{"formula": "GaN", "case": "Fe–Sn defect pair (Fe_Ga–Sn_Ga), charge 0, spin 2, about Cs symmetry, nucleus: Ga with 4 N at 1.91 to 1.98 Å, 3.27 Å from the atom with the most spin, mean of 2 alike", "xc": "r²SCAN on HSE06 geometries", "⁶⁹Ga quadrupolar coupling constant C_Q [MHz]": 17.5, "spin density integrated over the atom's Voronoi cell [electrons]": 0.006}